{"formula": "InP (F-43m) with Cd on 6.25% of the In sites (1.2×10²¹ cm⁻³)", "case": "periodic array of neutral dopants, at the undoped r2SCAN+rVV10 lattice, no spin-orbit coupling", "xc": "LAK on r2SCAN geometries", "remark": "not checked against measurements", "valence band maximum minus Fermi energy for the pristine crystal with an equal number of holes in the rigid-band picture [eV]": 0.258, "rigid-band DOS at EF of the host at the same p-type carrier concentration [per eV per cm³]": 7.5e+21}
{"formula": "OSG (SiCOH) with two methyl groups per three Si atoms (modeled as Si27C18O45H54)", "case": "one Xe atom", "xc": "transition-state theory on r2SCAN+rVV10", "remark": "not checked against measurements; the glass is a bond-switching model; uncertain by an order of magnitude or more; a real film may be far more permeable; in some cells the top is approximate, as no saddle converged, or one of the path's saddles is unconfirmed, so the barrier may be too low, or a lower path may be missing", "median log10 gas permeability over 5 cells (mol·m⁻¹·s⁻¹·Pa⁻¹, dilute limit, 25 °C)": -21.3, "median log10 gas permeability over 5 cells (mol·m⁻¹·s⁻¹·Pa⁻¹, dilute limit, 200 °C)": -18.6, "median log10 gas permeability over 5 cells (mol·m⁻¹·s⁻¹·Pa⁻¹, dilute limit, 400 °C)": -17.2}
{"formula": "SiO2 on the polar faces of GaN", "case": "Ga atom (bonded to 3 N at 1.93 to 1.94 Å and 1 O at 1.94 Å; 0.9 Å into the GaN from the interface at the Ga face (0001) of GaN) in a stack", "xc": "HSE", "remark": "one small model of the interface", "ground-state intrinsic atomic orbital (IAO) charge on the gallium atom [e]": 0.96}
{"formula": "clean (111) surface of copper", "case": "N atom (bonded to 2 C and Si, and to Cu of the surface) of intact adsorbed SiMe3(NMe2), coverage 1.14 per nm²", "xc": "r2SCAN ΔSCF on r2SCAN+rVV10 geometries", "remark": "its lab check passed, but had no case like this; the hole is probably overscreened in this small cell", "N 1s BE (vs. EF, one-point calibration to experiment) [eV]": 399.00}
{"formula": "amorphous In-Ga-Zn-O (In:Ga:Zn = 2:1:1)", "case": "O atom (bonded to 1 In and 3 Zn; 3.54 Å from the defect) at interstitial H (charge +1; as a hydroxyl; nearest metals Zn at 2.3 Å, In at 2.6 Å, In at 2.7 Å, In at 2.9 Å and In at 2.9 Å)", "xc": "r²SCAN", "remark": "such values missed their lab check; a learned potential made the glass", "nuclear quadrupole coupling constant C_Q of ¹⁷O [MHz]": 3.76, "electric-field-gradient (EFG) asymmetry η": 0.48}
{"formula": "gaseous In(tBu)Cl2", "xc": "PBE0-D3(BJ)", "central-atom-to-ligand In-C distance [Å]": 2.181, "central-atom-to-ligand In-Cl distance [Å]": 2.334, "IAO atomic charge at the In centre [e]": 0.92, "Bader partial charge on the In centre [e]": 1.40}
{"formula": "alpha-Al2O3", "case": "antimony-for-aluminum substitution, net spin 0 μB at charge +2 and 1 μB at charge +1", "xc": "HSE", "remark": "one charge is never the lowest (negative U)", "mass-weighted structural difference ΔQ = (Σ mi ΔR_i²)^½ between charge states +2 and +1 [amu^½ Å]": 2.27, "largest atom displacement on changing charge state, +2/+1 [Å]": 0.19}
{"formula": "NbSi2", "sg": "P6222", "case": "niobium-on-silicon antisite", "xc": "PBEsol + dilute-defect thermodynamics", "remark": "not checked against measurements", "apparent defect formation energy at 300 °C, stoichiometric composition [eV]": 3.36, "apparent activation energy of defect formation at 300 °C for a 0.2 at.% Nb excess [eV]": 0.00, "apparent activation energy of defect formation at 300 °C for a 0.2 at.% Si excess [eV]": 6.59}